| compound | symmetry | experimental value | theory | remark | result |
|---|---|---|---|---|---|
| tricopper silicide (Cu$_{3}$Si) | P6$_{3}$/mmc | - | HSE12s | - | average volume per atom 12.1 Å³ per atom |
| strontium lanthanum tantalum oxide (Sr$_{2}$LaTaO$_{6}$) | C2/m | - | WC | doubtful: it includes the strain energy of another functional's geometry | ΔE$_{f}$ -3.14 eV atom⁻¹ |
| CdMg4O5 | I-4m2 | - | PBEsol | - | ΔE$_{f}$ -2.29 eV atom⁻¹ |
| antiperovskite Mn3CuN | Pm-3m | Mn3CuN (tetragonal, P4/mmm): ordered moment = 1.12 μB (for Mn, Mn III site, approximate) | HSE06 | not the ground state | density of states within about 0.2 eV of the Fermi energy 0.125 states/eV per atom; spin polarization near the Fermi level -40.33 %; largest atomic spin magnetic moment 3.652 μ_B |